Computed values

r2SCAN+rVV10 gives Sn(NMe2)4 adsorbed on hydroxylated β-Ga2O3(010), with 5.8 terminal OH and 5.8 bridging OH per nm² (coverage 0.73 per nm², intact) a shortest bond length between an N atom of the adsorbate and an Ga atom of the surface of 2.23 Å, a shortest bond length between an Sn atom of the adsorbate and an O atom of the surface of 2.21 Å, a shortest H-bond distance r(H···N), surface O-H donor of 1.68 Å, a largest Sn-N bond length change, adsorbed minus free molecule of 0.139 Å, a largest C-N bond length change, adsorbed minus free molecule of 0.027 Å and a largest C-H bond length change, adsorbed minus free molecule of -0.010 Å.